DFT results

| Crystal | Symmetry | System | Theory | Result |
|---|---|---|---|---|
| Nb<sub>2</sub>Ta<sub>9</sub> | C2/m, No. 12 | - | PET-OMAD-S (machine-learned potential) | bulk modulus 171 GPa |
| Sr2Pd2Ag | Immm | - | r2SCAN | bulk modulus 59 GPa |
| BiAu<sub>6</sub>Sc | P4/mmm, No. 123 | - | r2SCAN | volume 20 Å³ per atom |
| Pt<sub>2</sub>Sn<sub>2</sub>TaSe<sub>10</sub> | P-3m1, No. 164 | +0.8% uniaxial deformation along [1-100] | rVV10 | density of states within about 0.4 eV of the Fermi level 0.297 states/eV per atom; energy relative to the unstrained cell 0.445 meV/atom; uniaxial stress, positive in tension 0.724 GPa |
| GeSn<sub>3</sub>S<sub>6</sub>Te<sub>2</sub> | P3m1, No. 156 | sheared by +3.38% between the [11-20] and [1-100] axes | r2SCAN+D3(BJ) | energy relative to the unstrained cell 2.012 meV/atom; shear stress 0.837 GPa |
| Hg<sub>2</sub>PbTe<sub>3</sub> | P-3m1, No. 164 | external pressure of 1 GPa | TM | volume 29 Å³ per atom |
| HfPbSiO<sub>5</sub> | C2/c, No. 15 | - | MACE-MPA-0 (machine-learned potential) | lowest optical phonon at the zone centre (negative if imaginary) 18.14 cm⁻¹ |
| Au<sub>4</sub>Y<sub>4</sub>SiGe<sub>3</sub> | Cm, No. 8 | (010)-plane biaxial strain: +2.4%, cell clamped out of plane | r2SCAN | mean distance to the nearest neighbour 2.739 Å; shortest distance from Si to its first shell of neighbours 2.540 Å; longest distance from Si to its first shell of neighbours 2.547 Å |